Calculated properties

According to DD-RSH-CAM, a B interstitial (B_{i}) in monoclinic arsenic selenide has a distance from the B atom to its nearest neighbour, Se (charge +3) of 1.93 Å, a distance from the B atom to its nearest neighbour, Se (charge +1) of 2.04 Å, a distance from the B atom to its nearest neighbour, Se (charge 0) of 2.04 Å and a distance from the B atom to its nearest neighbour, Se (charge -1) of 2.03 Å.